First-principles data

RhF6(ads) → RhF5(ads) + F(ads) on Rh(111) at an O precoverage of 9.9 nm⁻², 1.01 nm² surface supercell by optB88-vdW//rev-vdW-DF2 (remark: the same calculation in rev-vdW-DF2 missed its lab check on clean surfaces' barriers; the barrier may be too high, as the path starts above the reactants' lowest state; the layer rearranges into a higher form than its reference, and a lower one may exist; the search may have missed a lower arrangement of the layer; any barrier to entering the layer is left out; no saddle was found on the path) -> apparent activation energy along the proposed path, relative to the reactant in the gas phase -1.26 eV
reaction AlH3(N(CH3)3)* → AlH2(N(CH3)3)* + H* on Al-terminated Al3Ti(110) precovered with 10.0 Cl per nm², 1.4 nm² surface supercell by optB88-vdW//rev-vdW-DF2 (remark: the same calculation in rev-vdW-DF2 missed its lab check on clean surfaces' barriers; the layer has a lower arrangement that the search missed; the surface itself rearranges; the layer rearranges into a higher form than its reference, and a lower one may exist; may include a further rebuilding of the surface; any barrier to entering the layer is left out; no saddle, and the path may rise further) -> apparent activation energy along the proposed path, relative to the reactant in the gas phase -0.77 eV